DFT results

At the HSE06 hybrid DFT level, oxygen vacancy in a metal-insulator-metal structure with amorphous HfO2 and W(110) electrodes (9.6 Å from the electrode's outer plane at interface 1, in the amorphous HfO2, at a site bonded to 2 Hf, 8.8×10¹³ per cm²) (remark: one site in one model; only metastable here) shows a charge state at the electrode's Fermi level of 0.00 e, a number of Bader electrons that the electrode gains from the defect of 0.01 and a shortest distance across the vacancy, Hf-Hf of 3.30 Å.
According to rev-vdW-DF2//r2SCAN+rVV10, the reaction GeH2(g) + H* → GeH3* (insertion in a surface bond) at a surface Si atom that is rebonded to a step on H-passivated Si(001)-(2×1) with rebonded SB step edges (4.73 nm² cell) (remark: not checked against measurements) has an activation barrier (from the adsorbed state) of 0.30 eV, a transition-state energy (relative to the separated reactants) of -0.67 eV and a reverse barrier of 1.33 eV.
According to PBEsol ΔSCF on HSE06 geometries, an O atom (bonded to 3 Al at 1.76 to 1.83 Å; 2.4 Å from the defect's centre; 3.8 Å into the amorphous Al2O3 from the interface) at an O vacancy (charge +2; 3.1 Å into the amorphous Al2O3 from the interface) in a stack of amorphous ZrO2 on amorphous Al2O3 (remark: atoms' shifts narrowly missed their lab check; one small model of the interface; includes a wider rearrangement of the stack; atoms move off their sites; the defect has rebonded away from its first site; includes this model's interface dipole) has a core-level O 1s binding-energy shift (relative to the mean line inside the amorphous ZrO2 without the defect) of 1.84 eV, an initial-state part of the O 1s shift (relative to the mean line inside the amorphous ZrO2 without the defect) of 0.46 eV and a final-state (screening) part of the O 1s shift (relative to the mean line inside the amorphous ZrO2 without the defect) of 1.38 eV.
According to scalar-relativistic LDA, a single gas-phase pair of neutral Zr and Te atoms (lowest electronic state found, relative to the separate atoms) (remark: not checked against measurements) has an interaction energy (0.35 Å apart) of 8193.6 eV, an interaction energy (0.4 Å apart) of 5615.2 eV, an interaction energy (0.45 Å apart) of 4010.7 eV, an interaction energy (0.5 Å apart) of 2977.0 eV, an interaction energy (0.6 Å apart) of 1719.1 eV and an interaction energy (0.7 Å apart) of 1009.5 eV.